Simulation summary

Within r²SCAN+rVV10//rev-vdW-DF2, the reaction Ni(tmeda)Cl* + AlH(CH3)2Cl* → NiH(tmeda)Cl* + Al(CH3)2Cl* on Al-terminated NiAl(100) (tmeda: tetramethylethylenediamine) (remark: the same calculation in rev-vdW-DF2 missed its lab check; a bond is so stretched that an adsorbate may be little more than its pieces; the barrier may be far too high, as the path may not begin at the reactant's lowest pose; no saddle, as the path falls straight to the products) is found to have an energy of the proposed path's top above the separately adsorbed reactants of 0.25 eV. Within PBEsol on rescaled r²SCAN geometries, a free-standing 2.23 nm thick (100) film of TaC (Fm-3m) (10 atomic layers) is found to have a density of states at the Fermi level of 0.283 states/(eV atom). a (100)-oriented freestanding β-Ga2O3 (C2/m) film 6 cation layers thick (indexed on a 12.2 × 3.0 × 5.8 Å cell, 2×1 cell, bare, doped with 1 Mg for Ga and 1 interstitial H per 35 Å² cell, dopants in the middle layers) was studied in r²SCAN+rVV10 (remark: not checked against measurements), where its mean change on doping in the bond vectors of cation layer 1 (counted from the surface, mean of both faces) equals 0.01 Å, its mean change on doping in the bond vectors of cation layer 2 (counted from the surface, mean of both faces) equals 0.03 Å and its mean change on doping in the bond vectors of cation layer 3 (counted from the surface, mean of both faces) equals 0.09 Å. the surface reaction Ir(cyclo[C(CH2CH2)CHCHCHCH])(chd)(ads) → Ir(chd)(ads) + cyclo[C(CH2CH2)CHCHCHCH](ads) on Ir(100) (chd: 1,3-cyclohexadiene) was studied in harmonic transition-state theory on rev-vdW-DF2 (remark: this method missed its lab check on barriers), where its log10 of the backward rate constant in s⁻¹ (300 °C, per site at unit coverages) equals 1.2. Within RPBE on r²SCAN geometries, Hf diffusing by the vacancy mechanism in hexagonal Re (rhenium) (P63/mmc, hexagonal) (Re-site substitutional–vacancy pair, vacancy also on the Re site) (remark: not checked against measurements) is found to have a migration barrier (within the (001) plane) of 1.60 eV, a upper bound on the migration barrier (in all three dimensions) of 1.70 eV, a top of the highest hop in which the guest moves (above the lowest guest-vacancy pair) of 0.13 eV and a solute-vacancy binding energy (positive if they attract) of 0.51 eV. the formation of [TaOF3(OH)(H2O)]⁻ and H2O from [TaOF2(OH)2(H2O)]⁻ and HF in aqueous media was studied in ωB97M-V/SMD//B3LYP-D4 with 12 explicit outer waters (remark: not checked against measurements, and ωB97M-V/SMD's mean absolute error on binding constants is 2.5 log units), where its log10 of the equilibrium constant at 25 °C equals 6.5 and its standard Gibbs energy of reaction at 25 °C equals -36.9 kJ/mol. The Ge-O pair (Ge on Cu's site and interstitial O) in Cu (Fm-3m) (108-site supercell, 1.82 Å apart, sharing no host neighbours, O beside 3 Cu) was studied in RPBE on rescaled r²SCAN geometries (remark: not checked against measurements), where its binding energy (positive if they attract) equals -0.083 eV. Within r²SCAN+rVV10, the oxygen-vacancy–fluorine complex near the interface of amorphous-Al2O3-capped monolayer WSe2 (1.7 Å from interface 1 on the amorphous Al2O3 side) (remark: one site in one model; shallow levels aren't counted) is found to have a stable charge across the gap of monolayer WSe2 of 1 e. Within RPBE on rescaled r²SCAN geometries, an extra F atom in amorphous Ta50N32O18 (in one cell, at the highest saddle of the easiest endless path, with nearby atoms Ta 1.99, Ta 2.12, N 2.28 Å away, without zero-point energy) (remark: not checked against measurements; for H in metallic glasses such barriers are mostly above the measured ones; a learned potential made the glass) is found to have an activation energy of permeation (per atom, from F2 gas) of -1.18 eV and an activation energy of diffusion of 2.18 eV. The Be_B-V_B complex in zinc-blende boron nitride (at the energy minimum of the migration path) was studied in HSE06 (remark: the pair may not be bound; not checked against measurements), where its relaxation volume (charge -4, Fermi level at the valence band top) equals 7.3 Å³ and its relaxation volume (charge -4, Fermi level at the conduction band bottom) equals 5.2 Å³. The Ca_Y-H_i complex in cubic yttrium(III) oxide (Ia-3, cubic) (charge 0, C1 symmetry, local vibrational mode: the highest of 3, mainly a stretch of O-H) was studied in r2SCAN, where its harmonic wavenumber equals 3427 cm-1, its harmonic wavenumber (D in place of the defect's H) equals 2495 cm-1 and its harmonic wavenumber (¹⁸O in place of ¹⁶O at an O 0.98 Å from the defect's H) equals 3416 cm-1. Within r²SCAN+rVV10, the etch step (*N)2(*NH)SiBr + HCl(g) → (*N)2SiBrCl···*NH2 (HCl adding across the Si-N back bond (to *NH)) on β-Si3N4(0001) surface with 6.0 NH2 groups and 6.0 NH groups per nm² (1.50 nm² surface cell) (remark: other bonds change too) is found to have a zero-point correction to the reaction energy (from the separated reactants to the product) of 0.16 eV.